Computed values

Within ωB97X-D3(BJ), gaseous CuH(acac)⁺ (singlet, rearranged, cation of: (acetylacetonato)hydridocopper) is found to have a distance between the closest pair of copper and hydrogen atoms of 2.795 Å and a distance between the closest pair of copper and oxygen atoms of 1.938 Å.

An O atom (neighbours Ga at 1.93 Å (which has 4 O), Zn at 1.94 Å (4 O), Ga at 2.16 Å (4 O), In at 2.17 Å (5 O); 2.1 Å from the defect) at an O vacancy (charge +1; the missing O was bonded to 1 Ga and 2 Zn; nearest metals Zn at 1.8 Å, Ga at 1.8 Å, Zn at 2.3 Å, Zn at 2.6 Å and Zn at 3.2 Å) in amorphous InGaZnO4 was studied in HSE06 on r2SCAN geometries (remark: not checked against measurements; a learned potential made the glass; it may ionize in a larger cell; this form is never the stable one in HSE06), where its isotropic hyperfine interaction constant of the ¹⁷O nucleus equals -65.9 MHz, its principal ¹⁷O hyperfine coupling constant of smallest magnitude equals -56.4 MHz, its principal ¹⁷O HFCC (middle in magnitude) equals -56.6 MHz and its principal value of A(¹⁷O) with the largest magnitude equals -84.8 MHz.

Within r2SCAN on PBEsol geometries, chlorine atoms randomly occupying copper lattice sites in cubic Cu (Fm-3m) (defect-to-lattice-site ratio 2.9:100) is found to have an approximate relative contribution of copper to the PDOS at EF of 98 % and an approximate relative contribution of chlorine to the PDOS at EF of 2 %.

Within HSE06, near-interface V_O, SiO2 on the polar faces of GaN (0.7 Å inside the a-SiO2 layer, measured from interface 1 with the Ga-face (0001) of GaN, site bonded to 2 Ga atoms and 1 Si atoms) (remark: one site in one model; one charge is only metastable; includes a wider rearrangement of the stack; this method missed its lab check) is found to have a (-1/-2) charge transition level above the VBM of GaN of 3.87 eV, an EC − Et (-1/-2, GaN) of -0.66 eV, an E(-1/-2) − EV, with EV of amorphous SiO2 of 4.91 eV and a (-1/-2) charge transition level below the CBM of amorphous SiO2 of 2.56 eV.

The reaction Si-H + CH3OH → Si-OCH3 + H2 of one molecule with one Si-H bond in Si44N62H26 model of a-SiN:H with 20% hydrogen content (scissile bond 1.47 Å, one site picked for a low-lying TS, Si reaction center bound to 1 H and 3 N, departing H bound to 1 Si) was studied in PBE0-D3(BJ) on r2SCAN+rVV10 geometries (remark: the same calculation in r2SCAN+rVV10 missed its lab check on reaction energies; the glass is a bond-switching model), where its energy of reaction (referenced to the free gas and pristine glass, with the byproduct desorbed to the gas phase, negative when favorable) equals -0.84 eV.

Within rev-vdW-DF2//r2SCAN+rVV10, the reaction OH(surface) + 1/2 Cl2(g) → Cl(surface) + 1/2 O2(g) + 1/2 H2(g) on hydroxylated bixbyite Y2O3(111), with 3.1 bridging OH per nm², after replacing 2.1 OH per nm² by Cl (1.94 nm² cell) (remark: not checked against measurements) is found to have a mean energy of reaction for building up this coverage from zero of 0.73 eV.

Substitutional C on the Si site at a stacking fault on the (001) plane in orthorhombic TiSi2 (Fddd) (R = 1/4[110], b < a < c setting) was studied in PBEsol on r2SCAN geometries (remark: not checked against measurements; a lower structure may be missing), where its ΔE_seg (site adjacent to the fault plane, nearest position, negative = segregation favored) equals -0.290 eV.

the aqueous equilibrium [Co(H2O)6]³⁺ ⇌ [Co(OH)(H2O)5]²⁺ + H⁺ was studied in ωB97M-V/C-PCM//B3LYP-D4 with no outer waters and a literature proton hydration energy (remark: the same calculation in ωB97M-V/SMD missed its lab check), where its pK_a at 25 °C equals -16.3.

Within HSE06, interstitial N in C (Fd-3m) (charge 0, spin 1/2, about C2v symmetry, nucleus: C with 4 C at 1.52 to 1.55 Å, 2.47 Å from the atom with the most spin, mean of 2 alike) is found to have a smallest-magnitude principal component of the carbon-13 HFC tensor of 8.88 MHz, a ¹³C hyperfine tensor eigenvalue with the second-largest absolute value of 8.98 MHz, a largest-magnitude principal value of the ¹³C hyperfine tensor of 12.4 MHz and a core contribution to A_iso(¹³C) of 0.25 MHz.

the gas-phase dissociative ionization e⁻ + AgMe → Ag + CH3⁺ + 2 e⁻ was studied in ωB97M-V//ωB97X-D3(BJ) (remark: not checked against measurements), where its minimum energy thermochemically required for the reaction at 0 K equals 11.60 eV.

Within HSE06 ΔSCF on r2SCAN+rVV10 geometries, a surface Hf atom (bonded to 6 O, and to Cl of the adsorbate; 1.9 Å below the adsorbate-free surface's top heavy atom; one of 2 alike) beside the adsorbed product of the step O-H* + Si2Cl6 → O-Si(SiCl3)Cl2* + HCl (SiCl3 = trichlorosilyl) on hydroxylated monoclinic HfO2(-111), with 2.3 terminal OH and 2.3 bridging OH per nm² (coverage 0.76 per nm²) (remark: its lab check passed, but had no case like this; the product may have lower forms; less sure, as electrons probably drifted into a level that the hole pulls down; less sure for a transition metal in a compound) is found to have a hafnium 4f7/2 core-electron binding energy shift (ΔCEBE) from the same level in the substrate of 0.20 eV.

Within BEEF-vdW + harmonic transition-state theory on rescaled rev-vdW-DF2 geometries and vibrations, inward diffusion of N at the ferromagnetic Co(0001) surface (2.1 N atoms/nm², from its most stable site up to 2.15 Å deep to that 2.15 to 4.3 Å deep) is found to have a log10 of the rate coefficient in 1/s at 200 °C of -2.1, a log10 of the rate coefficient in 1/s at 300 °C of 0.5 and a log10 of the rate coefficient in 1/s at 400 °C of 2.4.

Within HSE06 (relaxed in HSE06), Cl_i defect in amorphous In-Zn oxide, cation ratio In:Zn = 1:2 (at a site where it rests at charge -1 as a chloride ion, with Cl bonded to Zn at 2.30 Å, Zn at 2.43 Å, Zn at 2.46 Å, In at 2.92 Å, Fermi level at the conduction band minimum, against ½Cl2) (remark: a learned potential made the glass; not checked against measurements; one site in one model; includes a lasting rearrangement of the glass) is found to have an E_f (q = -1) of -0.40 eV.

an isolated B⁰–Ga⁰ atom pair (zero of energy at infinitely separated atoms, lowest electronic state obtained) was studied in scalar-relativistic MP2 (remark: not checked against measurements), where its V(r = 0.35 Å) equals 885.8 eV, its V(r = 0.4 Å) equals 642.5 eV, its V(r = 0.45 Å) equals 470.4 eV, its V(r = 0.5 Å) equals 344.6 eV, its V(r = 0.6 Å) equals 188.4 eV and its V(r = 0.7 Å) equals 109.3 eV.

The reaction N-H* + MoO2(acac)2 → N-MoO(OH)(acac)2* (MoO2(acac)2 = bis(acetylacetonato)dioxomolybdenum) on AlN(0001) with 3/4 ML NH2 and 1/4 ML NH3 on the top-layer Al atoms (A = 1.00 nm², P = 10 Pa) was studied in transition-state theory on rev-vdW-DF2//r2SCAN+rVV10 (remark: this method missed its lab check on sticking probabilities; a higher saddle may lie on the way; crowded by its periodic images; other bonds change too; the polar slab has an unscreened field; the product can fall back, so it assumes a further step that takes 1 s; with estimated vibrations), where its common logarithm of the net per-site reaction rate in s⁻¹ at 150 °C, competition from other reactions ignored equals -12.8, its common logarithm of the net per-site reaction rate in s⁻¹ at 250 °C, competition from other reactions ignored equals -13.7, its common logarithm of the net per-site reaction rate in s⁻¹ at 350 °C, competition from other reactions ignored equals -14.2 and its common logarithm of the net per-site reaction rate in s⁻¹ at 450 °C, competition from other reactions ignored equals -14.6.

Within HSE06, H_i near the Si3N4/Al0.25Ga0.75N interface, both polar faces of Al0.25Ga0.75N (5.0 Å into the amorphous Si3N4 from interface 1, the metal face, (0001), of Al0.25Ga0.75N against Si3N4, bonded to 1 N at charge +1, bonded to 1 Si at charge -1) (remark: one site in one model; its depth differs with its charge; this method missed its lab check) is found to have a (+1/-1) charge transition level above the VBM of Al0.25Ga0.75N of 3.21 eV, an EC − Et (+1/-1, Al0.25Ga0.75N) of 0.51 eV, an E(+1/-1) − EV, with EV of amorphous Si3N4 of 2.67 eV and a (+1/-1) charge transition level below the CBM of amorphous Si3N4 of 1.77 eV.

Selenium at a substitutional site in c-Si (charge +1, spin 1/2, about Td symmetry, nucleus: Si with 4 Si at 2.35 to 2.36 Å, 3.86 Å from the atom with the most spin, mean of 12 alike) was studied in r2SCAN on HSE06 geometries (remark: the isotropic part lacks core polarization), where its ²⁹Si isotropic hyperfine coupling constant equals -4.23 MHz and its anisotropic part b of the silicon-29 hyperfine interaction (where A∥ = a + 2b) equals -0.54 MHz.

An F atom (bonded to 2 W of the surface; one of 2 alike) of reacted F2 (split into 2 × F (on W)) on adsorbate-free W (110) facet (adsorbed at a surface density of 0.88 × 10¹⁴ per cm²) was studied in RPBE ΔSCF on r2SCAN+rVV10 geometries (remark: not checked against measurements; other products may be lower), where its F 1s core-electron binding energy shift (ΔCEBE) from F-bound F in F2 vapor, vacuum-referenced by adding the adsorbate-free surface's work function equals -7.61 eV.

Within r2SCAN-D4//PBE0-D3(BJ), the gas-phase reaction Ni(hfac)2 → Ni(hfac) + hfac (hfac: hexafluoroacetylacetonato) (remark: not checked against measurements; a ground state's spin is unsure) is found to have an enthalpy of bond dissociation at 298 K of 391.5 kJ mol⁻¹.

the gas-phase dissociative ionization e⁻ + SiMe(NH2) → SiMe + NH2⁺ + 2 e⁻ was studied in PBE0-D3(BJ)//ωB97X-D3(BJ) (remark: not checked against measurements), where its minimum energy thermochemically required for the reaction at 0 K equals 15.48 eV.

Within r2SCAN+rVV10, C2H2 adsorbed on bare Rh(111) (coverage 1.01 per nm², intact) is found to have a minimum C-Rh distance between adsorbate C and surface Rh of 1.99 Å, a largest change in C-C bond length on adsorption of 0.191 Å and a largest change in C–H bond distance upon adsorption of 0.028 Å.

A freestanding [111]-oriented nanowire, 0.78 nm in diameter, of cubic Al3Sc (Pm-3m) (20 atoms per unit cell, composition Al15Sc5) was studied in r²SCAN, where its fractional coordination loss 1 − ⟨Z⟩/Z_bulk of the ideal cut (neighbors within 3.47 Å) equals 37 % and its proportion of under-coordinated atoms in the unrelaxed, as-cut geometry equals 90 %.

The Pd interstitial at an extrinsic (111) SF in cubic Ge (Fd-3m) (q = 0, with respect to the lowest-energy site in the bulk) was studied in r2SCAN (VASP) (remark: not checked against measurements), where its segregation energy at a site with 6 germanium neighbours, 11.4 Å from the fault centre equals 0.015 eV.

the gas-phase reaction RuO4 + Si(NH2)4 → RuO3(NHSi(NH2)3)(OH) (second reactant: a molecular model of an amino group; surface modeled: silicon nitride) was studied in transition-state theory with Eckart tunneling on ωB97M-V//ωB97X-D3(BJ) (remark: not checked against measurements; spin-contaminated; part of the path wasn't followed, so the barrier may be higher), where its decadic logarithm of the fraction of reactive collisions in the infinite-pressure limit at 100 °C equals -21.9, its decadic logarithm of the fraction of reactive collisions in the infinite-pressure limit at 200 °C equals -18.3, its decadic logarithm of the fraction of reactive collisions in the infinite-pressure limit at 300 °C equals -15.9 and its decadic logarithm of the fraction of reactive collisions in the infinite-pressure limit at 400 °C equals -14.1.

A surface Mg atom (bonded to 5 O, and to Cl of the adsorbate; level with the adsorbate-free surface's top heavy atom) beside intact adsorbed SiMe3Cl on bare MgO(100) (coverage 0.71 per nm²) was studied in r2SCAN ΔSCF on r2SCAN+rVV10 geometries (remark: its lab check passed, but had no case like this; at best metastable, as a reacted form is lower), where its magnesium 2p3/2 core-electron binding energy shift (ΔCEBE) from the same level in the substrate equals 0.61 eV, its initial-state Mg 2p3/2 chemical shift referenced to the substrate signal equals 0.45 eV and its final-state contribution to the Mg 2p3/2 core-level shift relative to the substrate peak equals 0.16 eV.

Within ωB97M-V//ωB97X-D3(BJ), the unimolecular gas-phase decomposition of Se(SiH3)Cl to SeCl + SiH3 (remark: not checked against measurements) is found to have an energy required to break the bond at T = 0 K of 3.00 eV.

YIrSn (Pnma) (r2SCAN structure, axes b < a < c) was studied in HSE06, where its ⟨vF⟩ equals 6.52 ×10⁵ m/s.

Within RPBE//rev-vdW-DF2, the reaction Ru(CH3NC(CH3)NCH2)(Me-amd)* → Ru(Me-amd)* + CH3NC(CH3)NCH2* on Ru(10-11) (Me-amd: N,N'-dimethylacetamidinate) (remark: this method puts whole depositions too far uphill) is found to have a reaction energy for separately adsorbed reactants and products of -0.27 eV.

tetragonal LuPd2Si2 (I4/mmm) was studied in r2SCAN with spin–orbit coupling (remark: not checked against measurements), where its ħ²ω_p² (Drude, E ∥ a) equals 22.3 eV² and its (ħω_p,c)² equals 48.4 eV².

Ir_2 adsorbed on pristine rutile TiO2(110) (not reacted with the substrate) was studied in GGA-PBEsol (remark: the same calculation in r2SCAN+rVV10 missed its lab check; depends on the slab's thickness), where its energy of the heaped or upright form less the flat-lying form equals 1.72 eV.

interstitial H in a non-crystalline In-Ga-Zn mixed oxide (In:Ga:Zn = 1:2:1 by moles of metal) was studied in r²SCAN (remark: a learned potential made the glass; not checked against measurements; the RPA puts such levels lower in energy), where its standard deviation among samples of the +1/-1 charge-state transition level, taking the energetically most favourable site for each charge and only hydridic H at charge -1 equals 0.20 eV and its sample-to-sample standard deviation of the +1/-1 charge-state transition level, between the ground-state sites of each charge equals 0.23 eV.

orthorhombic La3B2N4 (Immm) (r²SCAN geometry, a < b < c setting) was studied in r2SCAN with spin–orbit coupling, where its G/A (ballistic) across (111) equals 0.190 ×10¹⁵ S/m².